Simulation summary

1. reaction Mo(N(CH3)2)2* + O* → Mo(CH3NCH2)(N(CH3)2)* + OH* on Mo(111): rev-vdW-DF2 (remark: this method puts whole depositions too far uphill) reaction energy E$_{rxn}$, non-interacting separate adsorbates 0.45 eV
2. elementary step Al(C$_2$H$_5$)F$_2$* + * → AlF$_2$* + C$_2$H$_5$* on Al-terminated Al$_3$Ti(110): r2SCAN+rVV10//rev-vdW-DF2 (remark: this method puts whole depositions too far uphill) reaction energy E$_{rxn}$, non-interacting separate adsorbates 0.62 eV
3. pristine TiN(100), reaction [C4H9S]* + Mo(MeCp)(CO)2(NO) → [C4H9S]Mo(MeCp)(CO)(NO)* + CO (Mo(MeCp)(CO)2(NO) = dicarbonyl(methylcyclopentadienyl)(nitrosyl)molybdenum) at a full inhibitor layer of butanethiol (bound by BuSH → C4H9S* + ½ H2; 5.6 per nm²), less one molecule per cell,, in-plane cell area 1.78 nm²: r2SCAN+rVV10 (remark: not checked against measurements; other bonds change too; the reference layer relaxed to a lower form) reaction energy before product desorption, relative to the separated reactants 0.68 eV, reaction energy from the separated reactants to the separated products 0.81 eV
4. clean W(110), reaction Mo(PhEt)2 → C16H19Mo* + H* (by C-H scission; Mo(PhEt)2 = bis(ethylbenzene)molybdenum) at a full inhibitor layer of acetylacetone (enol) (bound by Hacac → C5H7O2* + ½ H2; 2.7 per nm²), in-plane cell area 1.48 nm²: optB88-vdW//r2SCAN+rVV10 (remark: not checked against measurements) reaction energy before product desorption, relative to the separated reactants 0.74 eV